First-principles data

- Mo₂SSe₂Te (space group P3m1, No. 156), uniaxial [0001] strain of -0.75%: DFT-LDA computed band gap 0.39 eV
- Pb₂SnNbO₆ (space group P4/mmm, No. 123), pressurized to 15 GPa: DFT-LDA lattice constant a 3.941 Å, lattice constant c 7.877 Å, density 9.797 g/cm³, mean distance to the nearest neighbour 2.125 Å, shortest distance from O to its first shell of neighbours 1.949 Å, longest distance from O to its first shell of neighbours 1.990 Å
- Ge3Si5 (space group Amm2), -2.4% uniaxial strain along [010]: HSE06@PBE computed band gap 0.75 eV
- ordered Hf₀.₆₂₅Ti₀.₃₇₅N (space group C2/m, No. 12): AM05 (remark: doubtful: it includes the strain energy of another functional's geometry) formation energy -2.03 eV per atom
- ordered In₀.₂₅Ga₀.₇₅Te (space group P3m1, No. 156): PBE+D3(BJ) (remark: doubtful: the gap is so narrow that the bands may be inverted) electron effective mass 0.32 electron masses
- tetragonal Ta₅Si₃, initial space group I4/mcm: DFT (PBE) (remark: doubtful: it includes the strain energy of another functional's geometry) energy relative to the Fmmm structure 2.51 meV/atom
- EuPdCdIn (space group F4̄3m, No. 216): MACE-MPA-0 (machine-learned potential) volume 23.6 Å³ per atom
- Zr3NbN4 (space group Cmmm), +2.25% shear strain between [001] and [010]: PET-MAD-S 1.6 (machine-learned potential) energy relative to the unstrained cell 1.389 meV/atom, shear stress 1.662 GPa